Compound; Symmetry; Case; Method; Remark; Result
tetragonal Pt3Al; P4/mbm; antimony atom occupying an aluminum lattice site (Sb_Al), 1 in 8; DFT-r2SCAN; -; D(E) averaged from about 0.4 eV below to about 0.4 eV above EF 0.463 states/eV per atom
rhombohedral Pt1 Te1; R-3m; germanium atom occupying a platinum lattice site (Ge_Pt), 1 in 14; r²SCAN+rVV10; -; D(E) averaged from about 0.4 eV below to about 0.4 eV above EF 0.448 states/eV per atom
ZrCu4Al; F-43m; Cd substituting for Al, 12.5% Cd; DFT-r2SCAN; -; "lattice constant a 6.924 Å; doped-site bond distance d_avg, averaged over the 16 nearest neighbours 2.924 Å; relative variation of the volume per atom 0.465 %"
face-centered cubic cobalt; -; tungsten substitutional (W_Co), 1 in 27; LDA (VWN); -; "D(E) averaged from about 0.4 eV below to about 0.4 eV above EF 1.291 states/eV per atom; spin polarization P close to the Fermi level -52.30 %; maximum site-projected spin moment 1.662 μ_B"
orthorhombic Pd3 Te2(110); Cmcm; 14.8 Å film; r²SCAN+SOC; doubtful: it includes the strain energy of another functional's geometry; surface energy σ 0.7 J/m2
trigonal Hf1 Mo1 N4 Ti2; P-3m1; -; DFT-PBEsol; -; min. optical phonon freq. at Γ (imag. as negative) 94.72 cm^-1
rhombohedral Al1 Ga1 In6 P8; R3m; neutral interstitial lithium (Li_i), 48-atom cell; TASK; doubtful; calculated maximum gap around the Fermi energy 1.262 eV
Ba3PbMg2F12; Amm2; -; DFT-r2SCAN; -; electron band mass 1.67 mₑ